r2SCAN meta-GGA run on In2WO6 [No. 58] finished: energy separation between the two highest valence bands = 0.00 eV
r2SCAN meta-GGA run on NdCoGe2 [No. 63] finished: ρλ product along the least favorable axis = 48.4 ×10⁻¹⁶ Ω m²